Calculations on NiSbSe (space group P213) with r2SCAN+rVV10 yield a rigidity modulus of 56 GPa and a Young's modulus E of 142 GPa.

With r2SCAN, we obtain for BaPtSb (space group P-6m2) a rigidity modulus of 24 GPa and a Young's modulus E of 65 GPa.